Simulation summary

MnCu2Zn6 [C2/m], (001) surface, 11.3 Å film
functional: DFT-r2SCAN
remark: not the ground state; doubtful
spin polarisation near the Fermi level: -15.15 %